Calculations on In substituting for Ga (next to 6 Ga, 6 Pd and 1 Pt) in PtPd3Ga4 (R3) (1 in 16) with r2SCAN+SOC yield a DOS near E_F (about ±0.4 eV) of 0.253 states/eV per atom.

With DFT (r2SCAN), we obtain for the (010) surface of Ga5AlN3Sb3 (Cm) (5.6 Å film) a calculated lowest direct bandgap of 1.133 eV.

With DFT (PBEsol), we obtain for HfAgZn (I4mm) a lattice parameter a of 3.052 Å and a c lattice constant of 10.97 Å.

With DFT (PBEsol), we obtain for Rb3NiO2 (P42/mnm) a DOS near E_F (about ±0.4 eV) of 0.469 states/eV per atom and a maximum site-projected spin moment of 0.746 Bohr magnetons.

Calculations on the (010) GeSiO₄ surface (Pc) (thickness t = 14.2 Å) with HSE06@PBE yield an ionisation energy of 9.4 eV.

Calculations on a neutral indium monovacancy (VIn) in Ca₃PdIn₃Ge₂ (P31m) (27-atom cell, μ_i = μ_i(pure element)) with PET-MAD-S 1.6 (machine-learned potential) yield a defect formation enthalpy ΔH_f of 1.5 eV.

Calculations on a neutral hafnium monovacancy (VHf) (next to 3 S, 2 Se and 1 Te) in Hf₃S₂SeTe₃ (Cm) (27-atom cell, μ_i = μ_i(pure element)) with DFT (r2SCAN) (remark: doubtful: it includes the strain energy of another functional's geometry) yield a defect formation enthalpy ΔH_f of 5.7 eV.

Calculations on the (101̄0) Mg₃VRh₄ surface (R3̄m) (thickness t = 5.0 Å) with HISS yield a calculated E_gap of 0.0 eV.

With HSE06@PBE, we obtain for sulfur on the oxygen site (SO) (site 1 of 3) in monoclinic rubidium molybdate (1 in every 16 substituted) a calculated largest E_g near the Fermi energy of 4.742 eV and a calculated gap between the highest occupied and lowest unoccupied levels of 4.742 eV.

Calculations on the (100) surface of SrLa7 (Immm) (7.4 Å film) with hybrid DFT (HSE06) (remark: doubtful: it includes the strain energy of another functional's geometry) yield a surface energy σ of 0.7 J/m².

With hybrid DFT (HSE06), we obtain for the (100) Sr₂MnO₃Cl surface (P4/nmm) (thickness t = 7.7 Å) an EA of 2.7 eV.

With DFT (r2SCAN), we obtain for the (100) Sc₃Se₂S surface (Immm) (thickness t = 5.6 Å) an E_vac − E_F of 2.9 eV.

With PET-MAD-S 1.6 (machine-learned potential), we obtain for the (100) surface of Nb2Si (I4/mcm) (9.2 Å film) a surface energy σ of 3.2 J/m².

Calculations on bromine on the oxygen site (BrO) (6-fold site) in Sr₆HfO₈ (Fm3̄m) (12.5% Br substitution) with DFT (r2SCAN) yield a net spin magnetization integrated over the cell of 1 Bohr magnetons and a maximum site-projected spin moment of 0.022 Bohr magnetons.

With DFT (PBEsol), we obtain for YAlN₂ (Pna2₁) an E_f of -1.5 eV per atom.

Calculations on the (001) Mg₄Sn₃ surface (Immm) (thickness t = 11.3 Å) with vdW-DF2 yield a DOS near E_F (about ±0.2 eV) of 0.412 states/eV per atom.